First-principles data

a free-standing (010) slab of polar orthorhombic (Pca21) HfO2 with 4 cation layers (polar c axis, coverage of 2 H2O per 26 Å² on each face) was studied in r2SCAN+rVV10 (remark: not checked against measurements), where its energy with respect to the bulk monoclinic (P21/c) phase and isolated H2O at 0 K equals -13.6 meV per cation and its polymorph energy of the bulk from which the slab was cut, measured from the monoclinic (P21/c) bulk equals 44.8 meV per cation.
a freestanding ZrO2 membrane with (100) faces and 6 cation layers, derived from the centrosymmetric Pbcn polymorph (1 adsorbed H2O per face per 29 Å² surface unit cell, indices based on a 5.0 × 5.6 × 5.2 Å unit cell) was studied in HSE06 on r2SCAN+rVV10 geometries (remark: not checked against measurements; the Pbcn crystal isn't quite a minimum), where its energy with respect to the bulk monoclinic (P21/c) phase and isolated H2O at 0 K equals 380.2 meV per cation.